DFT results

ordered InSe0.25S0.75 (space group Pm-3m); DFT (LDA) (remark: doubtful: it includes the strain energy of another functional's geometry); alloy formation enthalpy from the Fm-3m parent compounds InSe and InS 8.163 meV/atom
ordered ScTa0.5Nb0.5O4 (space group P2); RPBE; alloy formation enthalpy from the P2/c parent compounds ScNbO4 and ScTaO4 -0.084 meV/atom
cubic tantalum carbide, substitutional boron on the carbon site, 1 out of 16; DFT (r2SCAN) (remark: doubtful: it includes the strain energy of another functional's geometry); substitutional energy 0.14 eV
CoSnO3 (space group R-3); DFT-PBE (remark: doubtful: it includes the strain energy of another functional's geometry); formation energy from the elements -1.05 eV atom⁻¹
ordered WS1.5Se0.5 (space group C2/m), substitutional bismuth on the tungsten site (next to 4 S and 2 Se), 1 out of 8; hybrid DFT (HSE06) (remark: doubtful: the step to a band edge, which was taken from another method's bands, may not hold here); calculated occupied-unoccupied gap 0.000 eV
monoclinic CuMnO2, substitutional magnesium on the manganese site, 1 out of 9; DFT-PBEsol (remark: not the ground state); substitutional energy -2.85 eV
lithium thiophosphate (Li3PS4) (space group I-42m), (100) surface, 5.5 Å thick film; PBE0@PBE; ionization potential (IP) 6.81 eV
CaF2-type cobalt disilicide, substitutional germanium on the silicon site, 1 out of 16; DFT (LDA) (remark: doubtful: it includes the strain energy of another functional's geometry); substitutional energy 0.74 eV
NaCl-type hafnium carbide; SevenNet-0 (machine-learned potential); formation energy from the elements -1.00 eV atom⁻¹ [measured: formation enthalpy -54.2 kcal/mol (298 K)]
Ir2Co3 (space group Immm), (001) surface, 19.4 Å film; DFT (r2SCAN); magnetic moment per atom 1.36 μB per atom
bcc niobium (111) surface, 5.6 Å thick film; DFT-PBEsol; calculated band gap Eg 0.00 eV [measured: bulk Nb (Im-3m): band gap 0 eV (a metal, no gap)]
ordered Si0.5Ge0.5 (space group Pm), substitutional gallium on the silicon site (next to 4 Ge), 1 out of 16; PET-OMAD-S (machine-learned potential); substitutional energy 0.10 eV
CaZn2Si2 (100) surface (space group Imm2), 6.1 Å thick film; SevenNet-0 (machine-learned potential); surface formation energy 0.56 J m-2
HfPtGe2 (space group Pmn21); DFT-PBE; lattice parameter along the a axis 3.858 Å; unit-cell parameter b 5.844 Å; c-axis lattice parameter 6.467 Å; ρ_calc 11.82 g/cm³; average nearest-neighbor distance 2.645 Å; separation of the closest pair of atoms 2.606 Å
Ga3AlP3As (space group P3m1), neutral Al vacancy, 32-atom cell; DFT (r2SCAN); average outward breathing displacement of the defect's nearest neighbours -0.009 Å; displacement d_max of the most displaced host atom 0.159 Å
ordered Hf0.5Ti0.5Si (space group Pmc21), substitutional tantalum on the titanium site, Ta doping level: 25%; DFT (LDA) (remark: doubtful: the average over energy may be far from the value at the Fermi level itself, and can even change the other way); mean density of states in a window of roughly ±0.4 eV centred on EF 0.378 states/eV per atom
MnFeCo3Ni3 (space group P4mm); DFT (r2SCAN); lattice parameter along the a axis 3.533 Å; c-axis lattice parameter 7.154 Å
FeNi2 (110) surface (space group I4/mmm), 3.6 Å thick film; AM05 (remark: doubtful: it includes the strain energy of another functional's geometry); surface formation energy 2.90 J m-2
TaIrCo2 (space group P4/mmm), Au substituting for Ir, 1 in 8; DFT-PBE; mean density of states in a window of roughly ±0.4 eV centred on EF 0.860 states/eV per atom
W2Mo (010) surface (space group Fmmm), 8.9 Å thick film; DFT-PBE (remark: doubtful: it includes the strain energy of another functional's geometry); surface formation energy 3.16 J m-2
In2GaAs3 (space group P3m1), (11-20) surface, 8.4 Å film; MACE-MPA-0 (machine-learned potential); surface formation energy 0.45 J m-2
BiSbTe3 (space group R3m); PBE+D3(BJ); lattice parameter along the a axis 4.329 Å; c-axis lattice parameter 30.01 Å
cubic silver oxide (111) surface, 13.6 Å thick film; DFT-PBEsol; average nearest-neighbor distance 2.040 Å; vertical distance between the film's topmost and bottommost nuclei 12.17 Å; separation of the closest pair of atoms 2.015 Å
ordered Zr0.5Ti0.5C (space group R-3m); DFT-PBE; lattice parameter along the a axis 3.210 Å; c-axis lattice parameter 15.63 Å